Task: estimate the rev-vdW-DF2 result for the band of the bend of OH bonded to Hf and Si (one mode per cell) at the reacting site before the step O-HfI3* + H2O → O-HfI2(OH)* + HI (earlier: HfI4 binds at O-H and loses I as HI) on (101)-oriented alpha-cristobalite SiO2 with 4.9 Q3 Si-OH surface sites per nm² (1.6 nm² cell) (remark: not checked against measurements).
Answer: surface-normal component of the infrared intensity per cell 100 km/mol